[HISS] AuZn4 (space group Immm), on the lattice of AuAg4: average DOS within approximately ±0.2 eV of the Fermi level = 0.288 states/eV per atom
[r²SCAN] Au3InSb2 (space group I4/mmm), +5.4% shear strain between [100] and [001]: average DOS within approximately ±0.2 eV of the Fermi level = 0.394 states/eV per atom, strain energy E_s = 1.574 meV per atom, τ_shear = 0.376 GPa
[HISS] Sc2CoIn (space group P4/mmm), -1.5% biaxial strain in the (100) plane, other dimensions held: average DOS within approximately ±0.2 eV of the Fermi level = 0.324 states/eV per atom, spin polarization near the Fermi level = 5.05 %, maximum local spin moment = 1.828 Bohr magnetons, strain energy E_s = 5.046 meV per atom, direction-averaged in-plane stress σ_ip (positive for tension) = -2.968 GPa
[LDA] Ba4SbP (space group P4/mmm): average DOS within approximately ±0.2 eV of the Fermi level = 0.738 states/eV per atom
[r²SCAN] Mn3Co4Ge (space group I4/mmm), +1.6% biaxial strain in the (100) plane: average DOS within approximately ±0.2 eV of the Fermi level = 0.633 states/eV per atom, spin polarization near the Fermi level = 72.48 %, maximum local spin moment = 3.185 Bohr magnetons, strain energy E_s = 7.272 meV per atom, direction-averaged in-plane stress σ_ip (positive for tension) = 5.999 GPa
[HSE06] HfPtZnCu (space group I-4m2): average DOS within approximately ±0.2 eV of the Fermi level = 0.333 states/eV per atom, average electron speed at the Fermi level = 5.944 10⁵ m/s
[LAK] cubic Laves phase NbCr2: average DOS within approximately ±0.2 eV of the Fermi level = 0.926 states/eV per atom
[rev-vdW-DF2] Ti4CN2 (space group I4/mmm), on the lattice of Hf4CN2: average DOS within approximately ±0.2 eV of the Fermi level = 0.749 states/eV per atom